First-principles data

[PET-OMAD-S+D3(BJ) (machine-learned potential)] β-InSe: polycrystalline shear modulus in the Voigt-Reuss-Hill approximation = 13.60 GPa, E_VRH = 35.93 GPa, second-order elastic constant C11 = 63.94 GPa, second-order elastic constant C12 = 24.60 GPa, second-order elastic constant C13 = 17.12 GPa, second-order elastic constant C33 = 56.65 GPa